optB88-vdW on rev-vdW-DF2 geometries predicts that an ordered monolayer of the aminosilane C15H35NSi (O-H* + R-SiMe2(NMe2) → O-SiMe2R* + HNMe2, R = undecyl) on (0001) face of α-quartz (SiO2) carrying 9.7 geminal silanol groups per square nanometre (3.25 molecules per nm², 2 per cell) (remark: this kind of calculation missed its lab check; such changes were mostly too negative) has a vacuum level shift ΔE_vac on coating, excluding band bending of -1.33 eV. transition-state theory with Eckart tunneling on CCSD(T)//ωB97X-D3(BJ) predicts that the gas-phase proton-transfer reaction WOF4 + CH3OH → WO(CH3O)F3 + HF (remark: the same calculation in ωB97M-V missed its lab check on rates; its basis overbinds saddles with such heavy atoms, so the barrier is probably too low) has a log₁₀ of the rate coefficient in cm³ molecule⁻¹ s⁻¹ at 100 °C in the high-pressure limit of -13.6, a log₁₀ of the rate coefficient in cm³ molecule⁻¹ s⁻¹ at 200 °C in the high-pressure limit of -13.7, a log₁₀ of the rate coefficient in cm³ molecule⁻¹ s⁻¹ at 300 °C in the high-pressure limit of -13.7 and a log₁₀ of the rate coefficient in cm³ molecule⁻¹ s⁻¹ at 400 °C in the high-pressure limit of -13.7. r2SCAN+rVV10 predicts that (Sc, Nb) co-doped monoclinic HfO2 (P21/c) with 3.12% Sc and 3.12% Nb on the cation sites (stress-free, one quasi-random Hf30ScNbO64 cell) (remark: not checked against measurements) has a short lattice constant of the pseudocubic cell of 5.085 Å, a median of the three pseudocubic lattice parameters of 5.178 Å and a longest pseudocubic lattice constant of 5.256 Å. rev-vdW-DF2//r2SCAN+rVV10 predicts that dimethylaluminum chloride, Me2AlCl, on Ge(111) with a single Cl atop each top-layer Ge (coverage 0.80 per nm², intact) (remark: not checked against measurements) has an adsorption energy relative to ½ [AlMe2Cl]2 of 0.30 eV. r2SCAN-D4//rev-vdW-DF2 predicts that solid Ti(C16H22N2Si)(NMe2)2 (C16H22N2Si has SMILES Cc1c(C)c(C)[c-]([Si](C)(C)[N-]c2ccccn2)c1C) (molecular crystal, space group P21/c, 4 formula units per primitive cell) (remark: the same calculation in rev-vdW-DF2 missed its lab check on differences between like compounds) has a ΔE_sub (static, no vibrations) of 127.6 kJ mol⁻¹, an estimated sublimation enthalpy ΔH_sub at 298 K (static ΔE_sub − 2RT) of 122.6 kJ mol⁻¹ and a D4 term of the sublimation energy excluding zero-point and thermal effects of 86.6 kJ mol⁻¹. B3LYP-D4/C-PCM gives aqueous Si(OSiH3)2(NH2)-NHSiH3 (before any attack on the bond shown by the dash) a Si(central)–N(leaving) bond length of 1.706 Å. rev-vdW-DF2 gives the reaction Mo(CH3NCH2)* → Mo* + CH3NCH2* on Mo(321) (remark: this method missed its lab check; an earlier saddle may be higher) an activation energy (E_a) relative to the adsorbed reactant state of 0.29 eV. harmonic transition-state theory on optB88-vdW//rev-vdW-DF2 gives the reaction AlH(CH3)2Cl* → AlH(CH3)Cl* + CH3* on Al-terminated γ-TiAl(110) (remark: the same calculation in rev-vdW-DF2 missed its lab check on barriers; a lower path, on which other bonds change too, may exist; further bonds break past the saddle) a lg(k_rev/s⁻¹) at 300 °C, site-normalised, unit coverages of 8.4. HSE06 on r2SCAN+rVV10 geometries gives rock-salt AlN doped with 25 at.% Y (cation basis) (stress-free, one quasi-random Al36Y12N48 cell) (remark: not checked against measurements) a ΔE_v relative to wurtzite (anion alignment) of 0.60 eV and a lowest unoccupied level relative to that of the wurtzite phase, aligned at the anions of -0.36 eV. harmonic transition-state theory on r2SCAN+rVV10//rev-vdW-DF2 gives the reaction Al(CH3CH(CH2)CH3)3Cl* → Al(CH3CH(CH2)CH3)3* + Cl* on Al-terminated θ-CuAl2(001) (remark: the same calculation in rev-vdW-DF2 missed its lab check on barriers; no saddle was found on the path) a log10 k_fwd (s⁻¹) at 200 °C of 8.4, a log10 k_fwd (s⁻¹) at 300 °C of 9.5, a log10 k_fwd (s⁻¹) at 400 °C of 10.3 and a lg(k_rev/s⁻¹) at 300 °C, site-normalised, unit coverages of 9.4. ωB97M-V//ωB97X-D3(BJ) gives the gas-phase dissociative electron attachment e⁻ + ZnH(tBu) → ZnH⁻ + tBu (remark: not checked against measurements) a thermodynamic threshold energy at 0 K of 1.69 eV. a mean-field microkinetic model on r2SCAN+rVV10//rev-vdW-DF2 (worse than guessing on published processes) gives thermal ALD of Ni2Si on Ni-terminated δ-Ni2Si(100) (axes b < a < c) from NiCp2, then SiH3CH3 (doses: 10 Pa for 2 s then 100 Pa for 10 s, with 5 s purges) (remark: this model missed its lab check; the model has no sink for the precursor's carbon, so any that stays limits growth; saturation is unsure, as dense layers rebuild the surface; no growth of Ni2Si, with solid C favoured; that may be false, as this functional puts deposition too far uphill; not yet steady) a net Ni growth per cycle at 100 °C of 0.00 atoms/nm² and a net Si growth per cycle at 100 °C of 0.025 atoms/nm². r²SCAN gives W migration by the vacancy mechanism in W (Im-3m) (self-diffusion) a diffusion activation energy at the equilibrium vacancy concentration of 5.51 eV. HSE06 gives the Sb_As defect in As2 Se3 (No. 12) (on the 4i site with 3 Se neighbours at a mean 2.47 Å) (remark: this method missed its lab check) an only stable charge state q of 0.00 e. r²SCAN predicts that an In atom (bonded to 5 O; 2.63 Å from the defect) at interstitial H (charge -1; as a hydroxyl; nearest metals In at 2.6 Å, In at 2.6 Å, In at 2.6 Å, In at 2.7 Å and In at 3.4 Å) in a-In–Ga–Zn–O with cation ratio In:Ga:Zn = 10:1:1 (remark: such values missed their lab check, which had only other elements; a learned potential made the glass; it may ionize in a larger cell; metals trap two of the electrons, and in HSE06 such forms are almost never as stable as charge +1) has a quadrupole coupling constant C_Q of ¹¹⁵In of 150 MHz and a η_Q of 0.72. r²SCAN gives the C_i defect in sapphire (Al2O3) (charge 0, C1 symmetry, local vibrational mode: the 2nd highest of 2, an asymmetric Al-C-Al stretch) a proportion of the vibrational mode's kinetic energy localised on the carbon of the defect of 0.71, a fractional contribution to the kinetic energy of the mode from one aluminum atom located 1.91 Å from the defect carbon of 0.18, a fractional contribution to the kinetic energy of the mode from one aluminum atom located 1.97 Å from the defect carbon of 0.06 and an inclination to the c axis of the motion of the carbon atom in the defect of 52 deg.